DFT results

| formula | symmetry | method | magnetic moment per atom [μB/atom] |
|---|---|---|---|
| orthorhombic Al20Mg2Sc | Cmmm, #65 | DFT (r2SCAN) | 0.00 |
| γ-CuI | F-43m, #216 | r2SCAN+D4 | 0.00 |